With r2SCAN+rVV10 with HSE06 band edges, we obtain for the cubic ZnSe(100)/orthorhombic Sr₂Si(001) interface an Ev(film) - Ev(substrate) of -1.50 eV and an Ec(film) - Ec(substrate) of 0.04 eV.
With r2SCAN+rVV10, we obtain for Zr(0001) on YF₃(010) (β-YF3 type) an interface distance d_int of 1.31 Å.
With r2SCAN+rVV10, we obtain for C2/c Y2SiO5(10-1) on R-3m CuAlO2(01-12) a work per unit area to separate the interface into two free surfaces of 1.25 J m-2, a d_min (film–substrate) of 1.88 Å and an interfacial dipole energy of -0.36 eV.
Calculations on the tetragonal CuGaTe₂(110)/tetragonal CdSnP₂(110) interface with r2SCAN+rVV10 with dielectric-dependent hybrid r2SCAN band edges (remark: not checked against measurements) yield an Ev(film) - Ev(substrate) of 0.62 eV and an Ec(film) - Ec(substrate) of 0.47 eV.
Calculations on tetragonal FePd(101) on a monoclinic Ta₂O₅(100) substrate with r2SCAN+rVV10 with HSE06 band edges (remark: this method failed a lab check: a barrier's change between two metals on one substrate) yield a φBn of 0.70 eV and a φBp of 3.99 eV.
Calculations on trigonal Ca(OH)₂(0001)/MoS₂ monolayer with r2SCAN+rVV10 (remark: this method missed its lab check) yield a clamped-ion relative permittivity of the film in the thickness direction of 2.49.
With DFT-r2SCAN, we obtain for 3C-SiC(001) covered by Lu₃Si₅ an interfacial energy of 2.22 J m-2.
Calculations on Pbcn BiVO4(010) on I-43d Bi4Si3O12(100) with r2SCAN+rVV10 yield a work per unit area to separate the interface into two free surfaces of 0.67 J m-2, a d_min (film–substrate) of 1.99 Å and an interfacial dipole energy of 0.58 eV.